Within AM05, Sb substituting for Se in chalcopyrite CuInSe2 [I-42d] (1 in 16) (remark: doubtful: it includes the strain energy of another functional's geometry) is found to have an energy of substitution of 1.4 eV.

The point defect Sb$_{Se}$ (next to 1 Cu and 2 In) in CuIn$_{4}$AlSe$_{8}$ [No. 111] (1 of 16 replaced) was studied in mBEEF (remark: doubtful: it includes the strain energy of another functional's geometry), where its energy of substitution equals 1.5 eV.

The point defect Na$_{Ca}$ in a sheet of CaS$_{2}$O$_{6}$ (1 of 4 replaced) was studied in r²SCAN+D3(BJ), where its energy of substitution equals 5.5 eV.

Within r²SCAN+rVV10, the point defect Mg$_{Co}$ in Co$_{3}$Si [No. 194] (1 of 18 replaced) is found to have an energy of substitution of 0.9 eV.

The point defect Pb$_{Mo}$ (site 2 of 3) in Nb$_{9}$Mo$_{7}$ [No. 221] (1 of 14 replaced) was studied in rev-vdW-DF2 (remark: doubtful: it includes the strain energy of another functional's geometry), where its energy of substitution equals 1.9 eV.

Ge substituting for In (site 1 of 4) in In2Ga2P3As [Pm] (1 in 8) was studied in r²SCAN+rVV10 (remark: doubtful: it includes the strain energy of another functional's geometry), where its energy of substitution equals 1.4 eV.

Ti substituting for Al (site 2 of 3) in Al3B5P5As3 [P3m1] (1 in 9) was studied in DFT (r2SCAN), where its energy of substitution equals 0.8 eV.

The point defect Pd$_{P}$ in Ag$_{3}$PSe$_{4}$ [No. 31] (1 of 4 replaced) was studied in DFT-LDA (remark: doubtful: it includes the strain energy of another functional's geometry), where its energy of substitution equals 0.9 eV.

Within DFT (PBEsol), the point defect P$_{S}$ in Li$_{2}$PbSnS$_{2}$Se$_{2}$ [No. 5] (1 of 8 replaced) is found to have an energy of substitution of 2.4 eV.

Within DFT-LDA, the point defect Pb$_{In}$ in ordered Ag$_{3}$In$_{0.5}$Al$_{0.5}$ [No. 148] (1 of 4 replaced) (remark: doubtful: it includes the strain energy of another functional's geometry) is found to have an energy of substitution of 0.7 eV.

Within hybrid DFT (HSE06), the point defect Sn$_{In}$ (site 8 of 8) in ordered InP$_{0.125}$As$_{0.375}$Sb$_{0.5}$ [No. 25] (1 of 16 replaced) (remark: doubtful: it includes the strain energy of another functional's geometry) is found to have an energy of substitution of 1.1 eV.

Within DFT (r2SCAN), the point defect Te$_{S}$ (site 2 of 3) in ordered Ga$_{0.75}$Al$_{0.25}$Se$_{0.625}$S$_{0.375}$ [No. 156] (1 of 9 replaced) (remark: doubtful: it includes the strain energy of another functional's geometry) is found to have an energy of substitution of 0.7 eV.

Pt substituting for Pd (next to 4 Ag, 2 Nb and 6 Pd) in NbPd5Ag2 [I4/mmm] (1 in 20) was studied in DFT (PBEsol) (remark: doubtful: it relaxed to a cell whose proportions differ from the given one's by over 8%), where its energy of substitution equals -0.2 eV.

Within DFT (PBEsol), the point defect Se$_{Ga}$ in Ga$_{2}$S$_{2}$Te [No. 109] (1 of 12 replaced) is found to have an energy of substitution of 3.0 eV.

Pb substituting for Sb (site 1 of 2) in Zr2TiNi4Sb4 [I-42m] (1 in 12) was studied in hybrid DFT (HSE06) (remark: doubtful: it includes the strain energy of another functional's geometry), where its energy of substitution equals 1.8 eV.

Within DFT (PBEsol), the point defect Sr$_{Ba}$ in BaAu$_{2}$In [No. 166] (1 of 8 replaced) is found to have an energy of substitution of 0.1 eV.

Within PET-MAD-S 1.6 (machine-learned potential), the point defect Ge$_{Sn}$ (site 3 of 6) in AuCuSn$_{2}$ [No. 1] (1 of 12 replaced) (remark: doubtful) is found to have an energy of substitution of 0.5 eV.

Within hybrid DFT (HSE06), the point defect Mn$_{Si}$ in HP3-SiS$_{2}$ (1 of 8 replaced) (remark: doubtful: it includes the strain energy of another functional's geometry) is found to have an energy of substitution of 2.4 eV.

Hg substituting for In (next to 3 In and 6 La) in La3Co2In4 [P3] (1 in 12) was studied in DFT (PBEsol), where its energy of substitution equals -0.3 eV.

The point defect Cu$_{Ge}$ (next to 4 Ge, 1 Nb, 5 Si and 4 Ti) in Ti$_{3}$NbGe$_{5}$Si$_{3}$ [No. 3] (1 of 15 replaced) was studied in PET-OMAD-S (machine-learned potential), where its energy of substitution equals 0.9 eV.

Within hybrid DFT (HSE06), Ca substituting for Mg (site 1 of 2) in Mg3HfZr12 [P4/mmm] (1 in 6) is found to have an energy of substitution of 1.9 eV.

The point defect Co$_{Fe}$ (14-fold site) in Fe$_{4}$Al$_{3}$B$_{2}$ [No. 123] (1 of 16 replaced) was studied in BEEF-vdW (remark: doubtful: it includes the strain energy of another functional's geometry), where its energy of substitution equals -0.3 eV.

Within DFT (PBEsol), the point defect Au$_{Ir}$ (site 2 of 2) in WFeIr$_{6}$ [No. 123] (1 of 24 replaced) is found to have an energy of substitution of 1.1 eV.

Within r²SCAN+SOC, Ag substituting for V (12-fold site) in V5Se4 [I4/m] (1 in 15) (remark: doubtful: it includes the strain energy of another functional's geometry) is found to have an energy of substitution of 2.9 eV.

Within DFT (PBEsol), Sn substituting for Bi in Pd3Bi2S2 [I213] (1 in 8) is found to have an energy of substitution of -0.3 eV.

In substituting for Ti in ε-Ti2N [P42/mnm] (1 in 16) was studied in DFT (PBEsol), where its energy of substitution equals 3.8 eV.

Within DFT-LDA, the point defect Sn$_{Bi}$ in Ca$_{2}$ScBiO$_{6}$ [No. 14] (1 of 4 replaced) (remark: doubtful: it includes the strain energy of another functional's geometry) is found to have an energy of substitution of -1.2 eV.

Within WC, the point defect W$_{V}$ in sulvanite-type Cu$_{3}$VTe$_{4}$ (1 of 4 replaced) (remark: doubtful: it includes the strain energy of another functional's geometry) is found to have an energy of substitution of 2.0 eV.

Within DFT (r2SCAN), the point defect Sn$_{As}$ in Sc$_{5}$As$_{4}$S [No. 87] (1 of 16 replaced) is found to have an energy of substitution of 2.5 eV.

Within DFT-LDA, Ni substituting for Ru in RuPd7 [Fm-3m] (1 in 4) (remark: doubtful: it includes the strain energy of another functional's geometry) is found to have an energy of substitution of -0.6 eV.

The point defect Pb$_{Zr}$ in ordered Hf$_{0.5}$Zr$_{0.25}$Ti$_{0.25}$N [No. 123] (1 of 4 replaced) was studied in PET-MAD-S 1.6 (machine-learned potential), where its energy of substitution equals 7.4 eV.

Within DFT (PBEsol), the point defect Se$_{Sb}$ (site 4 of 5) in In$_{7}$PAsSb$_{5}$ [No. 1] (1 of 10 replaced) (remark: doubtful) is found to have an energy of substitution of -0.4 eV.